crystal & symmetry & method & remark & atomic volume [Å^3/atom] \\
\hline
Sr$_2$Ag$_2$ZrSe$_5$ & C2/m, no. 12 & DFT-HSE06 & - & 25 \\
Sc$_4$CPb$_2$ & I4/mmm, no. 139 & DFT-HSE06 & - & 22 \\
Sc$_2$S$_3$ & C2/c, no. 15 & r²SCAN+D3(BJ) & - & 21 \\
SrPt2SnAs & P21/m & PET-OMAD-S (machine-learned potential) & - & 21 \\
ordered In$_{0.75}$Ga$_{0.25}$Sb & Fmm2, no. 42 & PBEsol+D3 & - & 33 \\
Y$_3$GeC & Pm$\bar{3}$m, no. 221 & WC & - & 22 \\
Nb$_4$AlC$_2$P & P$\bar{6}$m2, no. 187 & DFT-r2SCAN & - & 14 \\
CdNb$_2$O$_6$ & Amm2, no. 38 & DFT-r2SCAN & - & 20 \\
ZrCoC & P$\bar{6}$2m, no. 189 & SevenNet-0 (machine-learned potential) & - & 12 \\
HfTa2SiGe & Pmc21 & SCAN+rVV10 & - & 16 \\
Zr$_2$MnRh & P4/mmm, no. 123 & MACE-MPA-0 (machine-learned potential) & - & 17 \\
MgSiPAs & I2$_1$2$_1$2$_1$, no. 24 & DFT-PBEsol & - & 22 \\
BeCd$_3$Te$_4$ & P$\bar{4}$3m, no. 215 & r²SCAN-L & - & 32 \\
Sc$_5$SiS$_4$ & I4/m, no. 87 & DFT-PBEsol & - & 18 \\
BaSr$_5$N$_3$H$_3$ & P31m, no. 157 & DFT-PBEsol & - & 19 \\
SrFe$_2$NAs & Cmcm, no. 63 & DFT-PBEsol & - & 14 \\
La$_2$Ir$_2$RuNi & C2/m, no. 12 & N12 & - & 18 \\
Ac$_4$Ag$_4$O$_4$SeS$_3$ & I4mm, no. 107 & DFT-HSE06 & - & 20 \\
Fe2RuIr8 & C2/m & MACE-MPA-0 (machine-learned potential) & not the ground state & 14 \\
WS$_2$O & P4/mmm, no. 123 & DFT-r2SCAN & - & 21 \\
PuAl$_4$ & Imma, no. 74 & PET-OMat-S (machine-learned potential) & not the ground state & 19 \\
WMo$_2$O$_8$ & P$\bar{3}$m1, no. 164 & DFT (LDA) & - & 15 \\
La3Bi2Se & P-3m1 & PET-OMat-S (machine-learned potential) & - & 34 \\
CaMgO4 & P21/c & SevenNet-l3i5 (machine-learned potential) & - & 11 \\
Zn$_3$V$_2$O$_8$ & R$\bar{3}$m, no. 166 & PET-OMAD-S+D3(BJ) (machine-learned potential) & - & 11 \\
TiVO$_3$ & R3c, no. 161 & DFT-PBEsol & not the ground state; doubtful & 10 \\
HfTi$_2$SiO$_8$ & Cmmm, no. 65 & DFT-r2SCAN & - & 10 \\
CoAg$_2$Cu$_2$ & I4/mmm, no. 139 & DFT-PBEsol & - & 13 \\
MgHg3STe3 & Cm & SG4 & - & 31 \\
MnPd$_5$ & C2/m, no. 12 & DFT-r2SCAN & not the ground state & 15 \\
Cd$_4$HgS$_4$Se & R3m, no. 160 & r²SCAN+D3(BJ) & - & 26 \\
Ti$_2$In$_3$ & P4/m, no. 83 & DFT-r2SCAN & - & 20 \\